rock-salt yttrium arsenide was studied in DFT (r2SCAN), where its strongest Raman line efficiency equals 0 ×10⁻⁹ per cm per sr and its total Raman efficiency equals 0 ×10⁻⁹ per cm per sr.

Within r2SCAN+U, B₂Mg₃MnO₈ [#12] (T/K = 600) is found to have a lattice thermal conductivity within one 100 nm grain (a) of 4.2 W/(m K), a lattice thermal conductivity within one 100 nm grain (b) of 12 W/(m K) and a lattice thermal conductivity within one 100 nm grain (c) of 7.8 W/(m K).

Within HSE06 + spin-orbit coupling, hole-type charge carriers in Au₂K₂P₂Se₆ [#12] is found to have a Seebeck coefficient at 900 K (doping 1e+18 per cm³) of 699 μV/K, a Seebeck coefficient at 900 K (doping 1e+19 per cm³) of 501 μV/K, a Seebeck coefficient at 900 K (doping 1e+20 per cm³) of 304 μV/K and a Seebeck coefficient at 900 K (doping 1e+21 per cm³) of 119 μV/K.

O₆Pd₃Sr [#65] was studied in DFT (r2SCAN), where its vibrational free energy (50 K) equals 68 meV/atom, its vibrational free energy (100 K) equals 67 meV/atom, its vibrational free energy (200 K) equals 58 meV/atom, its vibrational free energy (298 K) equals 43 meV/atom, its vibrational free energy (600 K) equals -39 meV/atom and its vibrational free energy (1000 K) equals -203 meV/atom.